| compound | symmetry | system | theory | remark | result |
|---|---|---|---|---|---|
| K1 Na2 O4 V1 | I-42m, no. 121 | at 7.5 GPa | PBEsol | - | V/N 13.1 Å^3/atom |
| Ag1 Cu7 | Fm-3m, no. 225 | - | PBEsol | - | bulk modulus B0 159 GPa |
| Br2 I1 Lu1 | Cmcm, no. 63 | - | OFR2 | - | directional harmonic mean hole mass ⟨1/mh*⟩⁻¹ 1.079 mₑ |
| V4FeW3 | Im-3m | - | SCAN | - | DOS near EF (about ±0.4 eV) 0.562 states/eV per atom |
| Cd1 Cu2 S3 Se1 Si1 | Cm, no. 8 | - | BLYP+U | - | V/N 21.9 Å^3/atom |
| Cs1 O2 Tl1 | R-3m, no. 166 | - | LDA | - | static relative permittivity 16.2 |
| cesium silver bismuth chloride double perovskite | - | - | r2SCAN | - | heat of formation -1.57 eV atom⁻¹ |
| HgMnPd | P4/nmm | - | PBEsol+SOC | not the ground state | DOS near EF (about ±0.2 eV) 0.690 states/eV per atom; largest local spin magnetic moment μ_spin 2.812 μ_B; maximum on-site orbital magnetic moment (absolute value) 0.009 μ_B |